crystal	space group	system	method	density of states within about 0.4 eV of the Fermi level [states/eV per atom]
BiSc4Se3	Pmmm, No. 47	neutral interstitial H (H_i), 32-site supercell	r2SCAN	0.566